{"compound": "Pt2Al3 intermetallic", "space_group": "P-3m1, trigonal", "system": "freestanding (10-10) thin film (t = 1.9 nm), 16 atomic layers, both faces Al-terminated", "method": "r2SCAN meta-GGA", "DOS at E_F [states/(eV atom)]": 0.160}
{"compound": "ditantalum nitride (Ta2N)", "space_group": "P-3m1, trigonal", "system": "unsupported Ø 0.81 nm nanowire with [2-1-10] axial orientation, made, 12 atoms per repeat, as Ta8N4", "method": "PBEsol on rescaled r2SCAN geometries", "DOS at E_F [states/(eV atom)]": 0.781}
{"compound": "titanium disilicide (TiSi2)", "space_group": "Fddd, orthorhombic", "system": "freestanding (111) thin film (t = 1.24 nm), with a the shortest axis and c the longest, 20 atomic layers, both faces Si-terminated and cut 0.28 Å above the next Si layer, with 4.4 N atoms/nm² adsorbed in an ordered layer on the top face", "method": "PBEsol on rescaled r2SCAN geometries", "density of states at the Fermi energy per conductor atom [states/(eV atom)]": 0.447}
{"compound": "ScAl intermetallic", "space_group": "Pm-3m, cubic", "system": "freestanding (111) thin film (t = 1.85 nm), 19 atomic layers, both faces Al-terminated", "method": "RPBE on rescaled r2SCAN geometries", "DOS at E_F [states/(eV atom)]": 0.506}
{"compound": "niobium (Nb)", "space_group": "Im-3m, cubic", "system": "randomly located fluorine interstitial defects (F_i), 6.0 per 100 lattice sites", "method": "LDA on PBEsol geometries", "DOS at E_F [states/(eV atom)]": 1.1}
{"compound": "zirconium nitride (ZrN)", "space_group": "Fm-3m, cubic", "system": "randomly distributed Si_Zr substitutional defects, 5.8 per 100 lattice sites, or 12% of the Zr sites", "method": "r2SCAN on PBEsol geometries", "DOS at E_F [states/(eV atom)]": 0.31}
{"compound": "molybdenum (Mo)", "space_group": "Im-3m, cubic", "system": "randomly distributed Ni_Mo substitutional defects, 12.0 per 100 lattice sites", "method": "GGA-PBEsol", "DOS at E_F [states/(eV atom)]": 0.80}
{"compound": "Al3Y intermetallic", "space_group": "P63/mmc, hexagonal", "system": "random vacancies on the Al sublattice, 6.2 per 100 lattice sites, or 8% of the Al sites", "method": "LDA on PBEsol geometries", "DOS at E_F [states/(eV atom)]": 0.43}
{"compound": "copper (Cu)", "space_group": "Fm-3m, cubic", "system": "randomly distributed Zr_Cu substitutional defects, 2.9 per 100 lattice sites", "method": "r2SCAN on PBEsol geometries", "DOS at E_F [states/(eV atom)]": 0.32}
{"compound": "rhodium (Rh)", "space_group": "Fm-3m, cubic", "system": "freestanding (111) thin film (t = 3.95 nm), 18 atomic layers", "method": "PBEsol + non-self-consistent spin-orbit coupling on rescaled r2SCAN geometries", "remark": "functionals differ widely on its moments", "DOS at E_F [states/(eV atom)]": 1.31}
{"compound": "trimolybdenum silicide (Mo3Si)", "space_group": "Pm-3n, cubic", "system": "freestanding (100) thin film (t = 0.18 nm), 1 atomic layer, both faces Mo/Si-terminated", "method": "PBEsol + non-self-consistent spin-orbit coupling on rescaled r2SCAN geometries", "remark": "partly reconstructed from the ideal cut; functionals differ widely on its moments", "DOS at E_F [states/(eV atom)]": 0.520}
{"compound": "iridium (Ir)", "space_group": "Fm-3m, cubic", "system": "randomly distributed Mo_Ir substitutional defects, 5.8 per 100 lattice sites", "method": "GGA-PBEsol", "DOS at E_F [states/(eV atom)]": 0.86}
{"compound": "a-Ru65W35", "system": "melt-quenched", "method": "r2SCAN on PBEsol geometries", "remark": "a learned potential made the glass", "density of states at the Fermi energy N(E_F) [states/(eV atom)]": 0.80}
{"compound": "aluminum (Al)", "space_group": "Fm-3m, cubic", "system": "randomly distributed I_Al substitutional defects, 2.9 per 100 lattice sites", "method": "r2SCAN on PBEsol geometries", "remark": "many defects may have changed form on relaxing; a cell changed shape, which a film might not allow", "DOS at E_F [states/(eV atom)]": 0.40}
{"compound": "copper dialuminide (CuAl2)", "space_group": "I4/mcm, tetragonal", "system": "freestanding (101) thin film (t = 1.12 nm), 18 atomic layers, both faces Al-terminated and cut 0.34 Å above the next Cu layer, with 4.3 N atoms/nm² adsorbed in an ordered layer on the top face", "method": "RPBE on rescaled r2SCAN geometries", "remark": "partly reconstructed from the ideal cut", "density of states at the Fermi energy per conductor atom [states/(eV atom)]": 0.378}
{"compound": "RuAl", "space_group": "Pm-3m", "system": "randomly placed Pd atoms on Ru sites, 2.8 per 100 lattice sites, or 6% of the Ru sites", "method": "GGA-PBEsol", "DOS at E_F [states/(eV atom)]": 0.76}